Simulation summary

- B4 ZnO, (0001)-plane biaxial strain: +1%, cell clamped out of plane: LDA calculated band gap E$_g$ 0.78 eV [lab value: unstrained ZnO (P63mc): band gap 3.3 eV (298 K)]